With GGA-PBEsol, we obtain for AgMoNi<sub>2</sub> (space group I-4m2, #119) a bulk modulus B of 220 GPa.

Calculations on LaYInAl (space group F-43m) with MACE-MPA-0 (machine-learned potential) yield a bulk modulus B of 54 GPa.

With GGA-PBEsol, we obtain for LaS<sub>2</sub>Y (space group P4/mmm, #123) a bulk modulus B of 95 GPa.

Calculations on AuBa<sub>2</sub>O<sub>4</sub> (space group I4/mmm, #139) with GGA-PBEsol yield a bulk modulus B of 110 GPa.